DFT results

Calculations on Eu$_{2}$PBr (R-3m, rhombohedral) with r2SCAN+rVV10 yield a density of 6.08 g/cm³, an energy above competing phases of -50 meV/atom, a cohesive energy of 4.28 eV/atom and a states at Fermi level of 0.40 per eV per atom. With DFT-r2SCAN, we obtain for MgBe2F6 (I-42m) a density of 1.37 g/cm³, an energy above competing phases of 83 meV/atom and a cohesive energy of 5.15 eV/atom. With r2SCAN+U+rVV10, we obtain for K$_{3}$Mo$_{2}$Cl$_{9}$ (potassium nonachlorodimolybdate(III)) (R3, rhombohedral) a density of 2.83 g/cm³ and an energy above competing phases of 24 meV/atom. With DFT-r2SCAN, we obtain for Rb2In3 (I4/mmm) a density of 4.49 g/cm³, an energy above competing phases of -11 meV/atom and a cohesive energy of 2.01 eV/atom. With r2SCAN+rVV10, we obtain for KScO2 (R-3m) a density of 3.57 g/cm³, an energy above competing phases of -126 meV/atom and a cohesive energy of 5.80 eV/atom. In the lab, it shows a density of 3.46 g/cm³ (α-NaFeO2 type, powder). With DFT-r2SCAN, we obtain for Li$_{2}$TiO$_{3}$ (lithium metatitanate) (Immm, orthorhombic) a density of 3.56 g/cm³ and a cohesive energy of 5.58 eV/atom. When Li2TiO3 (C2/c) is measured, the density is 3.42 g/cm³. Calculations on cesium indium oxide (CsInO$_{2}$) (I-42d, tetragonal) with DFT-PBE yield a density of 5.31 g/cm³, an energy above competing phases of -19 meV/atom and a cohesive energy of 3.78 eV/atom. With r2SCAN+rVV10, we obtain for (PH$_{4}$)(PF$_{3}$)$_{2}$(PO$_{2}$F$_{2}$) (C2, monoclinic) a density of 2.23 g/cm³, an energy above competing phases of 61 meV/atom and a cohesive energy of 3.87 eV/atom.